Computed values

We ran LAK on r2SCAN geometries on an O atom (bonded to 2 In and 1 Ga; 3.48 Å from the defect) at interstitial H (charge +1; as a hydroxyl; nearest metals Ga at 2.4 Å, Ga at 2.5 Å, In at 2.5 Å, In at 2.6 Å and Zn at 3.3 Å) in InGaZnO4 with an amorphous structure (remark: such values missed their lab check; a learned potential made the glass) and found that its quadrupole coupling C_Q of ¹⁷O is 4.91 MHz.